At the optB86b-vdW level, tetragonal Ta2Ga (I4/mmm, no. 139) shows a cell volume per atom of 17.0 A^3/atom.
According to PET-OMat-S (machine-learned potential), orthorhombic ScAu4In (Cmmm, no. 65) has a cell volume per atom of 18.9 A^3/atom.